First-principles data

crystal & space group & experimental value & functional & remark & heat of formation [eV/atom] \\
\hline
molybdenum phosphide MoP & P$\bar{6}$m2, no. 187 & - & PW91 & doubtful: it includes the strain energy of another functional's geometry & -0.67 \\
pyrite-type SnO$_2$ & Pa$\bar{3}$, no. 205 & SnO2 (tetragonal, P42/mnm): formation enthalpy -577.6 kJ/mol (298.15 K) & RPBE & doubtful: it includes the strain energy of another functional's geometry & -1.36 \\
NiZnAl$_4$ intermetallic & I422, no. 97 & - & GGA-PBEsol & - & -0.23 \\
Zr2Fe & I4/mcm & - & r2SCAN+rVV10 & doubtful: it includes the strain energy of another functional's geometry & 0.03 \\
PtCu$_2$ intermetallic & I4/mmm, no. 139 & - & r²SCAN & - & -0.13 \\
In2PSb & R3m & - & PBE+D3 & doubtful: it includes the strain energy of another functional's geometry & -0.14 \\
Rh$_2$Sn intermetallic & Pnma, no. 62 & - & r²SCAN & doubtful: it includes the strain energy of another functional's geometry & -0.37 \\
ordered Ga$_{0.5}$In$_{0.5}$As$_{0.25}$Sb$_{0.75}$ & Cm, no. 8 & - & vdW-DF-cx & - & -0.12 \\
TiMoRe$_2$ intermetallic & Fm$\bar{3}$m, no. 225 & - & GGA-PBEsol & doubtful: it includes the strain energy of another functional's geometry & -0.28 \\
monoclinic In$_2$Ge$_2$O$_7$ & - & - & LDA & doubtful: it includes the strain energy of another functional's geometry & -1.82 \\
scandium aluminum nitride Sc$_5$Al$_2$N$_7$ & C2/m, no. 12 & - & GGA-PBEsol & - & -1.80 \\
Nb3W & Fm-3m & - & PET-MAD-S 1.6 (machine-learned potential) & - & -0.01 \\
ordered HfS$_{0.5}$SeTe$_{0.5}$ & P3m1, no. 156 & - & r2SCAN+D3(BJ) & - & -1.48 \\
MoGe2 & Pnma & - & GGA-PBEsol & - & -0.26 \\
O7 Sb2 Si1 & P6$_3$/m, no. 176 & - & SevenNet-0 (machine-learned potential) & - & -1.53 \\
cadmium tin oxide Cd$_2$SnO$_4$ & Pbam, no. 55 & - & r²SCAN & - & -1.55 \\